Computed values

clean (001)-oriented slab of monoclinic HfO2, etch step *OH + *OH → *O + H2O(g) (H2O forming from OH and a neighbouring OH; once the site has reacted with 2 HBr), 1.06 nm² cell / rev-vdW-DF2//r2SCAN+rVV10 (remark: not checked against measurements; the product is barely a minimum; the surface is metastable, as it has a lower form) / E_des(product) 0.39 eV
α-aluminum(III) oxide [R-3c, no. 167], Ni in an interstitial position (Ni_i), charge 0 / r²SCAN (remark: such values missed their lab check) / initial-state O 1s core-level binding-energy shift relative to the perfect crystal (single atom 1.8 Å from the defect center, lower value of the 2 inequivalent sites at that distance) 0.00 eV / initial-state ΔEB(O 1s) w.r.t. perfect crystal (one atom at r = 1.8 Å from defect center, higher-valued of 2 site types at this r) 0.41 eV / ΔEB(O 1s) relative to the perfect crystal (initial state, mean of 2 atoms 2.2 Å from the defect centre) 0.09 eV / initial-state shift in O 1s core-electron binding energy (ΔCEBE) from its perfect-crystal value, for a single atom 2.6 Å from the defect center 0.07 eV / initial-state O 1s core-level binding-energy shift relative to the perfect crystal (single atom 2.7 Å from the defect center, lower value of the 2 inequivalent sites at that distance) -0.03 eV / initial-state ΔEB(O 1s) w.r.t. perfect crystal (one atom at r = 2.7 Å from defect center, higher-valued of 2 site types at this r) 0.07 eV
YMgGa [P-62m, no. 189], r2SCAN structure / r²SCAN / Sharvin conductance per unit area through the (0001) plane 0.102 ×10¹⁵ S/m² / Sharvin conductance per unit area through the (10-10) plane 0.0492 ×10¹⁵ S/m² / Sharvin conductance per unit area through the (11-20) plane 0.0481 ×10¹⁵ S/m² / Sharvin conductance per unit area through the (10-11) plane 0.0900 ×10¹⁵ S/m²
AlH(CH3)2Cl* + Rh(PF3)2* -> Al(CH3)2Cl* + RhH(PF3)2* on Al/Rh-terminated RhAl (110) / r2SCAN+rVV10//rev-vdW-DF2 (remark: the same calculation in rev-vdW-DF2 missed its lab check; a bond is so stretched that an adsorbate may be little more than its pieces; the barrier may be far too high, as the path may not begin at the reactant's lowest pose; only an estimate, as no saddle converged) / ETS − EIS, with the reactants adsorbed separately as the initial state 1.42 eV